Computed values

KNaS₂O₇ (space group No. 2) was studied in DFT (r2SCAN), where its cV(298 K) equals 0.777 J g⁻¹ K⁻¹.